- bare α-Al2O3(0001), surface Al atom (bonded to 3 O, and to O of the adsorbate; 0.3 Å above the adsorbate-free surface's top heavy atom) beside intact adsorbed EtCOOH, coverage 0.73 per nm²: r2SCAN on r2SCAN+rVV10 geometries (remark: at best metastable, as a reacted form is lower) ground-state partial charge on Al from Bader analysis 2.48 e, final-state Bader charge of Al, including the core-hole charge 2.99 e